Simulation summary

At the RPBE//r2SCAN+rVV10 level, the ligand transfer F* + SiHCl(CH3)2 → Cl* + SiHF(CH3)2, which hands Cl to a top Zn atom (originally bonded to 5 F) on (110) surface of ZnF₂ (A = 1.65 nm² per surface cell) (remark: not checked against measurements) shows a ΔE of the deepest bound state found vs. the separated reactants of -0.55 eV and a reaction energy from the most strongly bound state found to the separated products of 0.11 eV.
According to r2SCAN+rVV10, the ligand transfer F* + TiCl4 → Cl* + TiFCl3, which hands Cl to a top Zr atom (originally bonded to 5 F and 3 O; already with 1 Cl in place of as many F) on fluorinated (1̄11) facet of m-ZrO₂ carrying 18.0 F per square nanometre (A = 1.33 nm² per surface cell) (remark: not checked against measurements; the starting surface has a lower form; the surface is metastable, as it has a lower form) has a ΔE of the deepest bound state found vs. the separated reactants of -1.09 eV.
According to rev-vdW-DF2//r2SCAN+rVV10, the ligand transfer F* + SiCl2(CH3)2 → Cl* + SiFCl(CH3)2, which hands Cl to the added Ga atom (originally bonded to 6 F) on GaF₃(011̄2) carrying one additional GaF₃ formula unit (A = 2.01 nm² per surface cell) (remark: not checked against measurements) has a ΔE of the deepest bound state found vs. the separated reactants of -1.84 eV.
According to ωB97M-V//r2SCAN+rVV10, the ligand transfer F* + AlCl(CH3)2 → Cl* + AlF(CH3)2, which hands Cl to a top Hf atom (originally bonded to 6 F) on HfF4(100) (1.52 nm² cell) (remark: not checked against measurements) has a ΔE of the deepest bound state found vs. the separated reactants of -2.02 eV and a reaction energy from the most strongly bound state found to the separated products of 2.02 eV.
According to rev-vdW-DF2//r2SCAN+rVV10, the ligand transfer F* + SiCl(CH3)3 → Cl* + SiF(CH3)3, which hands Cl to a top Ga atom (originally bonded to 3 F and 2 O) on (010) surface of fluorinated β-Ga₂O₃, 11.6 F atoms/nm² (A = 1.37 nm² per surface cell) (remark: not checked against measurements; the surface is metastable, as it has a lower form) has a ΔE of the deepest bound state found vs. the separated reactants of -1.67 eV and a reaction energy from the most strongly bound state found to the separated products of 0.93 eV.
According to rev-vdW-DF2//r2SCAN+rVV10, the ligand transfer F* + BBr3 → Br* + BFBr2, which hands Br to a top Hf atom (originally bonded to 5 F and 1 O) on amorphous HfO₂ with 6.7 F/nm² (A = 1.19 nm² per surface cell) (remark: not checked against measurements; one patch of a glass that a learned potential made; the surface is metastable, as it has a lower form) has a ΔE of the deepest bound state found vs. the separated reactants of -1.52 eV and a reaction energy from the most strongly bound state found to the separated products of 1.16 eV.
According to RPBE//r2SCAN+rVV10, the ligand transfer F* + AlH(CH3)2 → H* + AlF(CH3)2, which hands H to the added Al atom (originally bonded to 5 F) on α-AlF₃(011̄2) plus one AlF₃ unit (A = 1.92 nm² per surface cell) (remark: not checked against measurements) has a ΔE of the deepest bound state found vs. the separated reactants of -1.91 eV and a reaction energy from the most strongly bound state found to the separated products of 1.62 eV.
According to r2SCAN+rVV10, the ligand transfer F* + SiI(CH3)3 → I* + SiF(CH3)3, which hands I to a top Zn atom (originally bonded to 4 F and 1 O) on F-terminated wurtzite ZnO(101̄0) with 11.9 F/nm² (A = 1.34 nm² per surface cell) (remark: not checked against measurements; the surface is metastable, as it has a lower form) has a ΔE of the deepest bound state found vs. the separated reactants of -2.16 eV and a reaction energy from the most strongly bound state found to the separated products of 0.83 eV.
According to r2SCAN+rVV10, the ligand transfer F* + Al(C2H5)3 → C2H5* + AlF(C2H5)2, which hands C2H5 to a top Si atom (originally bonded to 3 O and 1 F) on amorphous SiO₂ with 4.1 F/nm² (A = 1.45 nm² per surface cell) (remark: not checked against measurements; one patch of a glass that a learned potential made; the surface is metastable, as it has a lower form) has a ΔE of the deepest bound state found vs. the separated reactants of -1.87 eV and a reaction energy from the most strongly bound state found to the separated products of 1.09 eV.
At the HSE06-D3(BJ)//r2SCAN+rVV10 level, the ligand transfer F* + BBr3 → Br* + BFBr2, which hands Br to a top La atom (originally bonded to 9 F) on LaF3(0001) (1.33 nm² cell) (remark: not checked against measurements) shows a ΔE of the deepest bound state found vs. the separated reactants of -2.57 eV and a reaction energy from the most strongly bound state found to the separated products of 1.54 eV.